compound; case; functional; remark; reaction energy per molecule relative to the uncoated surface and gas-phase molecules (negative = favorable) [eV]; ΔE_rxn per unit area (vs uncoated surface + gas, negative if exothermic) [eV/nm²]; surface work function prior to functionalisation [eV]
bare Au(111) substrate; ordered monolayer of the amine C6H7N (R-NH2 → RNH2*, R = phenyl), 3.43 molecules per nm², 1 per cell; rev-vdW-DF2; "not checked against measurements; without the herringbone reconstruction"; -0.82; -2.8; 5.47